Task: estimate the HSEsol result for ScGe$_2$SbTe$_5$ [P3m1, No. 156] ((0001)-plane biaxial strain: +3%, cell clamped out of plane).
Answer: computed min. direct gap 0.744 eV

Q: What does PET-OMAD-S (machine-learned potential) give for Ge$_4$SSe$_3$ [Pmmm, No. 47]?
A: The frequency of the lowest Γ-point optical mode (negative values denote imaginary frequencies) is -111.5 1/cm.